DFT results

Crystal & Space group & Theory & Largest spin moment on one atom [μB] \\
\hline
Ba2MnAs2O8 & C2/m & DFT-r2SCAN & 4.530 \\
Cl$_2$V & C2/m, monoclinic & PBE+rVV10L & 2.458 \\
FeNbO$_4$ & Cmmm, orthorhombic & PBE+rVV10L & 3.864 \\
CuCoMn3O6 & R-3c, no. 167 & PBE+U & 4.530 \\